1. Na3VTe4 [R3m], at 3 GPa: DFT-PBEsol lattice constant a 10.59 Å, c 6.483 Å, density 4.990 g/cm^3, average nearest-neighbour interatomic distance 2.715 Å, shortest bond length from V to its first coordination sphere 2.499 Å, distance from V to its farthest first-shell neighbor 2.500 Å
2. Hf4MoSi3 [I4/mcm]: DFT-r2SCAN atomic volume 17.2 A^3/atom
3. In3Al2B3P8 [P222], +2% biaxial strain in the (010) plane: DFT-r2SCAN directionally averaged hole effective mass (harmonic mean) 0.265 m_0, strain energy 7.320 meV atom⁻¹, mean in-plane normal stress in the tension-positive convention 3.127 GPa
4. Ni4Cu5Sn3 [P3m1]: DFT-r2SCAN atomic volume 13.3 A^3/atom
5. C4H12Ag2N4O8Pt [P21/c], at 1 GPa: HSE06+D3 lattice constant a 3.535 Å, lattice parameter b 8.977 Å, c 19.98 Å, density 3.491 g/cm^3, average nearest-neighbour interatomic distance 1.207 Å, shortest bond length from H to its first coordination sphere 1.010 Å
6. CrMnAs [P4/nmm]: PET-OMat-S (machine-learned potential) atomic volume 14.4 A^3/atom
7. Ti3In5 [Cmmm]: MACE-MPA-0 (machine-learned potential) (remark: without LO-TO splitting) highest-frequency Γ mode without LO–TO splitting 186 cm^-1
8. Ti2MoS2Se4 [P3m1]: rVV10 optical reflectance for 589 nm light 36.82 %, refractive index n (λ = 589 nm) 3.666, imaginary part of the refractive index at 589 nm 1.200, refractive index n (λ = 193 nm) 1.099, imaginary part of the refractive index at 193 nm 1.566
9. SnGaH5 [Immm]: DFT-HSE06 calculated VBM–CBM gap 0.00 eV
10. Na2ScTiO4 [P2/m]: optPBE-vdW atomic volume 11.5 A^3/atom
11. TaSi3C2Ge2 [P-4m2]: vdW-DF2 (remark: doubtful) density of states N(E) averaged over approximately E_F ± 0.2 eV 0.397 states/eV per atom
12. GaB5N3P3 [Cm]: MS-B86bl density of states N(E) averaged over approximately E_F ± 0.4 eV 0.136 states/eV per atom